DFT (r2SCAN) run on Nb5Ir4Pt [P4/mmm] finished: mean interband ε2 from 800 to 2500 nm = 26
DFT (r2SCAN) run on ScHf4P5 [R-3m] finished: mean interband ε2 from 800 to 2500 nm = 26
DFT (r2SCAN) run on tetragonal BaPd2AuP [P4/nmm, no. 129] finished: mean interband ε2 from 800 to 2500 nm = 22
DFT (r2SCAN) run on rhombohedral Sc8SiAs3Te4 [R-3m, no. 166] finished: mean interband ε2 from 800 to 2500 nm = 4.4
DFT (r2SCAN) run on Sc3Rh4Si4 [Immm] finished: mean interband ε2 from 800 to 2500 nm = 29
DFT (r2SCAN) run on TaCrGaC [P-3m1] finished: mean interband ε2 from 800 to 2500 nm = 37
DFT (r2SCAN) run on orthorhombic MoRh2Cu [Pmmn, no. 59] finished: mean interband ε2 from 800 to 2500 nm = 55
DFT (r2SCAN) run on tetragonal CaVNiP2 [I-4m2, no. 119] finished: mean interband ε2 from 800 to 2500 nm = 17
DFT (r2SCAN) run on hexagonal Pt2HfAl [P63/mmc, no. 194] finished: mean interband ε2 from 800 to 2500 nm = 13
DFT (r2SCAN) run on tetragonal MgMnAu2 [P4/mmm, no. 123] finished: mean interband ε2 from 800 to 2500 nm = 40
DFT (r2SCAN) run on monoclinic Pd8AgBi2 [C2/m, no. 12] finished: mean interband ε2 from 800 to 2500 nm = 52
DFT (r2SCAN) run on orthorhombic SrRu2Al10 [Cmcm, no. 63] finished: mean interband ε2 from 800 to 2500 nm = 29
DFT (r2SCAN) run on orthorhombic ZrTi2As [Cmcm, no. 63] finished: mean interband ε2 from 800 to 2500 nm = 33
r²SCAN+rVV10 run on orthorhombic BaIn2Bi [Cmcm, no. 63] finished: mean interband ε2 from 800 to 2500 nm = 20
DFT (r2SCAN) run on tetragonal NiPdCu2 [P4/mmm, no. 123] finished: mean interband ε2 from 800 to 2500 nm = 44
DFT (r2SCAN) run on orthorhombic ScPd8Al2 [Immm, no. 71] finished: mean interband ε2 from 800 to 2500 nm = 36
r²SCAN+rVV10 run on orthorhombic CoTaTe5 [Cmcm, no. 63] finished: mean interband ε2 from 800 to 2500 nm = 20
DFT (r2SCAN) run on tetragonal BaYCo4P4 [P4/mmm, no. 123] finished: mean interband ε2 from 800 to 2500 nm = 26
r²SCAN+rVV10 run on tetragonal Ba2Au4SnSb3 [P-4m2, no. 115] finished: mean interband ε2 from 800 to 2500 nm = 26
DFT (r2SCAN) run on Rh3Sb2As2 [P21/c] finished: mean interband ε2 from 800 to 2500 nm = 31
DFT (r2SCAN) run on monoclinic Au9Sn [C2/m, no. 12] finished: mean interband ε2 from 800 to 2500 nm = 40
DFT (r2SCAN) run on Ca4Pt3Au [Pmm2] finished: mean interband ε2 from 800 to 2500 nm = 12
DFT (r2SCAN) run on monoclinic La3Cu2Sn4 [C2/m, no. 12] finished: mean interband ε2 from 800 to 2500 nm = 24
DFT (r2SCAN) run on tetragonal LaRuRh2B [P4/mmm, no. 123] finished: mean interband ε2 from 800 to 2500 nm = 23
DFT (r2SCAN) run on rhombohedral Nb2InC (niobium indium carbide) [R3m, no. 160] finished: mean interband ε2 from 800 to 2500 nm = 21
DFT (r2SCAN) run on tetragonal YSc2CBi [P4/mmm, no. 123] finished: mean interband ε2 from 800 to 2500 nm = 18
DFT (r2SCAN) run on tetragonal TiNb2B2 [P4/mbm, no. 127] finished: mean interband ε2 from 800 to 2500 nm = 30
DFT (r2SCAN) run on Hf4GeSiC2 [P-6m2] finished: mean interband ε2 from 800 to 2500 nm = 22
DFT (r2SCAN) run on monoclinic BaCu2Se3 [P21/m, no. 11] finished: mean interband ε2 from 800 to 2500 nm = 5.1
DFT (r2SCAN) run on hexagonal Cr4InAlC2 [P-6m2, no. 187] finished: mean interband ε2 from 800 to 2500 nm = 32
DFT (r2SCAN) run on tetragonal YTi2Ir3 [P4/mmm, no. 123] finished: mean interband ε2 from 800 to 2500 nm = 35
DFT (r2SCAN) run on orthorhombic La2ZrTiIr2 [Ibam, no. 72] finished: mean interband ε2 from 800 to 2500 nm = 29